Computed values

We ran GGA-PBE on CrN (P-6m2) (+2.4% (11-20) biaxial strain, out-of-plane dimension fixed) and found that its DOS within ~0.2 eV of E_F is 0.743 states/eV per atom, its Fermi velocity averaged over the Fermi surface is 3.163 10⁵ m/s, its strain energy per atom is 24.72 meV per atom and its average in-plane stress (tensile positive) is 20.32 GPa.
We ran GGA-PBE on NaCl-type NTb (+1.6% strain along [111], no Poisson relaxation) (remark: doubtful) and found that its DOS within ~0.2 eV of E_F is 1.024 states/eV per atom and its spin polarisation in the vicinity of the Fermi level is -93.54 %.
We ran r²SCAN on MgLu2Al (Fm-3m) and found that its DOS within ~0.2 eV of E_F is 0.536 states/eV per atom and its Fermi velocity averaged over the Fermi surface is 4.597 10⁵ m/s.
We ran GGA-PBE on AgLaO3 (Pm-3m) and found that its DOS within ~0.2 eV of E_F is 0.182 states/eV per atom.
When Mo2Co2NiSi4 (P3m1) is calculated with GGA-PBE, the DOS within ~0.2 eV of E_F is 0.498 states/eV per atom.
When Mo2Ta2W (Fmmm) (-1.6% strain applied along the [001] axis) is calculated with GGA-PBEsol, the DOS within ~0.2 eV of E_F is 0.544 states/eV per atom, the strain energy per atom is 3.607 meV per atom and the uniaxial tensile stress (negative in compression) is -4.423 GPa.
When PdNiGeSi (Pmn21) (-1% biaxial strain in the (001) plane) is calculated with GGA-PBEsol, the DOS within ~0.2 eV of E_F is 0.269 states/eV per atom, the strain energy per atom is 2.141 meV per atom and the average in-plane stress (tensile positive) is -2.444 GPa.
When Si2TaTi (P-6m2) (+1.12% shear deformation between [11-20] and [0001]) is calculated with GGA-PBEsol, the DOS within ~0.2 eV of E_F is 0.419 states/eV per atom, the Fermi velocity averaged over the Fermi surface is 6.556 10⁵ m/s, the strain energy per atom is 0.736 meV per atom and the shear stress is 1.396 GPa.
We ran GGA-PBE on CoFe7 (C2/m) (+1.5% strain applied along the [001] axis) and found that its DOS within ~0.2 eV of E_F is 0.779 states/eV per atom, its spin polarisation in the vicinity of the Fermi level is 24.85 %, its highest spin magnetic moment among all atomic sites is 2.468 μB, its strain energy per atom is 1.581 meV per atom and its uniaxial tensile stress (negative in compression) is 3.341 GPa.
We ran SCAN on Co6TaTi (P4/mmm) (+2.4% strain applied along the [100] axis) and found that its DOS within ~0.2 eV of E_F is 0.692 states/eV per atom.
We ran DFT-LDA on NbNi3 (Pmmn) and found that its DOS within ~0.2 eV of E_F is 0.643 states/eV per atom.
We ran GGA-PBEsol on NiAs-type AsTi and found that its DOS within ~0.2 eV of E_F is 0.794 states/eV per atom and its Fermi velocity averaged over the Fermi surface is 3.041 10⁵ m/s.
We ran DFT-LDA on Te2Zr (P-3m1) and found that its DOS within ~0.2 eV of E_F is 0.347 states/eV per atom.
When Al2Co2Cu (I4/mmm) is calculated with LAK, the DOS within ~0.2 eV of E_F is 0.533 states/eV per atom, the spin polarisation in the vicinity of the Fermi level is -52.08 % and the highest spin magnetic moment among all atomic sites is 1.647 μB.
When SnBiBr (P3m1) (at 1 GPa) is calculated with TPSS, the DOS within ~0.2 eV of E_F is 0.415 states/eV per atom and the Fermi velocity averaged over the Fermi surface is 8.253 10⁵ m/s.
When Hf2SeTe3 (P3m1) (on the lattice of W2SeTe3) is calculated with LAK, the DOS within ~0.2 eV of E_F is 0.735 states/eV per atom.
When ScTi6V (P-6m2) is calculated with GGA-PBEsol, the DOS within ~0.2 eV of E_F is 1.124 states/eV per atom.
We ran r²SCAN on AgPt (P-6m2) (+0.75% strain applied along the [0001] axis) and found that its DOS within ~0.2 eV of E_F is 0.376 states/eV per atom, its Fermi velocity averaged over the Fermi surface is 9.172 10⁵ m/s, its strain energy per atom is 0.481 meV per atom and its uniaxial tensile stress (negative in compression) is 1.483 GPa.
When a 2D form of Cu2Sb2Se5 (+1% in-plane biaxial strain) is calculated with WC, the DOS within ~0.2 eV of E_F is 0.649 states/eV per atom.
We ran GGA-PBEsol on Cd2InO2Sb (I4/mmm) (at 5 GPa) and found that its DOS within ~0.2 eV of E_F is 0.114 states/eV per atom.
We ran DFT-LDA on Re2Se3Te (P3m1) (on the lattice of W2Se3Te) and found that its DOS within ~0.2 eV of E_F is 0.867 states/eV per atom and its highest spin magnetic moment among all atomic sites is 0.000 μB.
We ran GGA-PBEsol on Ge4SiSn3 (R3) ((0001) biaxial strain, ε = +1%) and found that its DOS within ~0.2 eV of E_F is 0.341 states/eV per atom, its strain energy per atom is 1.173 meV per atom and its average in-plane stress (tensile positive) is 0.785 GPa.
We ran RPBE on Ba2CaO6Os (Fm-3m) (at 3 GPa) and found that its DOS within ~0.2 eV of E_F is 0.466 states/eV per atom, its spin polarisation in the vicinity of the Fermi level is 79.33 % and its highest spin magnetic moment among all atomic sites is 1.180 μB.
When O6ReW (P4/mmm) (at 2.5 GPa) is calculated with GGA-PBE, the DOS within ~0.2 eV of E_F is 0.166 states/eV per atom.